{"formula": "MnNiP", "sg": "P-62m", "xc": "LDA", "net magnetization [μB/atom]": 0.82}